Crystal; Symmetry; Case; Theory; Remark; Result; experiment
Ir2Rh(100) surface; #139; 4.0 Å film; r2SCAN; -; E_surf 2.90 J/m^2; -
chalcopyrite CuInSe2; #122; silver replacing copper (Ag_Cu), 1 in 10; PBEsol; -; substitutional energy 0.20 eV; -
monoclinic ZrO2(001) surface; -; 7.8 Å film; PBEsol; -; ionization potential 7.16 eV; -
Ca4Ir4SO13; #1; close pair; HSE06; -; electronic density of states near the Fermi level (within about 0.4 eV) 0.355 states/eV per atom; -
Pt5NiAs; #47; phosphorus replacing arsenic (P_As), 1 in 4; PBEsol; -; "electronic density of states near the Fermi level (within about 0.4 eV) 1.082 states/eV per atom; net spin magnetisation per cell 0.000 Bohr magnetons; highest spin moment of any atom 0.755 Bohr magnetons"; -
CaMg2Cu2(010) surface; #12; 8.1 Å film; HSE06; -; computed band gap 0.00 eV; -
YS2; P21/c; (001) surface, 7.7 Å film; HSE06; -; ionization potential 6.90 eV; -
MgCuP; P63mc; (10-10) surface, 10.2 Å film; sX-LDA; -; electron affinity 4.24 eV; -
Hf5S5Se3Te2; #8; sheet, 1 layer; rVV10; -; electron affinity 4.94 eV; -
FeCo2Ga; #225; zinc replacing cobalt (Zn_Co), 6.25% Zn; PBEsol; -; "a-axis length 5.656 Å; average distance from the dopant site to its 8 nearest neighbors 2.493 Å; per-atom volume change ΔV/V_0 1.033 %"; -
AgRhF4; P21/c; neutral Ag-on-Rh antisite, 24-atom cell; r2SCAN+D3(BJ)-ATM; -; "net spin magnetisation per cell 1.925 Bohr magnetons; highest spin moment of any atom 0.425 Bohr magnetons"; -
Ru2Co2NiAl5; -; (11-20) film, about 8 Å thick (on the ordered crystal's own axes), with Cu for the outermost Al; PBEsol; -; "nearest-neighbor distance averaged over all atoms 2.442 Å; thickness d from the bottommost to the topmost atom 6.354 Å; substituent–host NN distance in the slab 2.452 Å"; -
Ga3P2As; #12; -; PBEsol; -; computed band gap 0.46 eV; -
NbNi2; #227; manganese replacing nickel (Mn_Ni), 1 in 16; r2SCAN+rVV10; -; "electronic density of states near the Fermi level (within about 0.4 eV) 0.992 states/eV per atom; spin polarization near E_F 8.92 %; net spin magnetisation per cell 13.1 Bohr magnetons; highest spin moment of any atom 2.987 Bohr magnetons"; -
AlAs(110) surface; -; 10.0 Å film; PBEsol; -; ionization potential 5.35 eV; AlAs (F-43m): ionisation energy = 6 eV
TaNb5Co4Cu2; #139; -; HSE06; -; "electronic density of states near the Fermi level (within about 0.4 eV) 0.716 states/eV per atom; Ta3Co2Cu–Nb3Co2Cu mixing energy (P4/mmm endmembers as reference) -5.966 meV per atom"; -
AgBiSTe(100) surface; #129; 11.7 Å film; PET-MAD-S 1.6 (machine-learned potential); -; E_surf 0.24 J/m^2; -
TlCdSbCl6(11-20) surface; #149; 13.7 Å film; PBEsol; -; ionization potential 6.62 eV; -
Hf2Ni2Zn3(100) surface; #12; 8.2 Å film; LDA; -; electronic density of states near the Fermi level (within about 0.2 eV) 0.777 states/eV per atom; -
SrMg2Rh(11-20) surface; #160; 9.2 Å film; r2SCAN+SOC; doubtful: it includes the strain energy of another functional's geometry; E_surf 0.77 J/m^2; -
PdGa3; Cmcm; -; MS1; doubtful: it includes the strain energy of another functional's geometry; ΔH_f -0.39 eV per atom; -
rutile VO2; -; carbon replacing oxygen (C_O), 1 in 16; PBEsol; -; "electronic density of states near the Fermi level (within about 0.4 eV) 0.517 states/eV per atom; spin polarization near E_F 60.13 %; net spin magnetisation per cell 5.901 Bohr magnetons; highest spin moment of any atom 0.831 Bohr magnetons"; -
TiRu2Si; -; (110) film, about 15 Å thick, with Pb for the outermost Si; HSE06; -; computed band gap 0.00 eV; -
Mg2AgAlS4(100) surface; #121; 11.3 Å film; PBEsol+D3(BJ); doubtful: it includes the strain energy of another functional's geometry; E_surf 1.19 J/m^2; -